Computed values

crystal, space group, case, functional, result
Sn2GeSi3N8, "C2, monoclinic", -, PBEsol+D3, electron effective mass m* 0.28 m₀
Zr3NbC4, "R-3m, rhombohedral", -1% biaxial strain parallel to (0001), r2SCAN meta-GGA, "DOS near EF (about ±0.2 eV) 0.245 states/eV per atom; energy difference ΔE with respect to the unstrained lattice 4.593 meV/atom; average in-plane normal stress (+ tensile, − compressive) -5.729 GPa"
delta-Ni5Ga3, -, "under uniaxial strain of +2% in the [001] direction, other dimensions fixed", DFT (PBEsol), computed energy band gap 0.00 eV
Ba2ZrTaO6, "P4/mmm, tetragonal", -, DFT (PBEsol), volume 14.1 Å³/atom